Calculations on Ti2Rh in I4/mmm with PBEsol + Boltzmann transport (remark: the same calculation in r2SCAN missed its lab check) yield a ρph along the a axis at 673 K of 21.2 μΩ cm, a ρph along the c axis at 673 K of 37.9 μΩ cm and a phonon-limited electrical resistivity at 673 K, averaged over directions of 24.8 μΩ cm. With RPBE + Boltzmann transport, we obtain for B27 TiSi (remark: the same calculation in r2SCAN missed its lab check) a ρph along the a axis at 673 K of 59.0 μΩ cm, a ρb(673 K), phonon-limited of 58.8 μΩ cm, a ρph along the c axis at 673 K of 56.7 μΩ cm and a phonon-limited electrical resistivity at 673 K, averaged over directions of 58.1 μΩ cm. With r2SCAN+SOC + Boltzmann transport, we obtain for trigonal Pd2In3 in #164 (remark: the same calculation in r2SCAN missed its lab check) a ρph along the a axis at 673 K of 18.0 μΩ cm, a ρph along the c axis at 673 K of 27.7 μΩ cm and a phonon-limited electrical resistivity at 673 K, averaged over directions of 20.4 μΩ cm. Calculations on hexagonal SrAg5 in #191 with r2SCAN+SOC + Boltzmann transport (remark: the same calculation in r2SCAN missed its lab check) yield a ρph along the a axis at 673 K of 24.1 μΩ cm, a ρph along the c axis at 673 K of 10.9 μΩ cm and a phonon-limited electrical resistivity at 673 K, averaged over directions of 17.2 μΩ cm.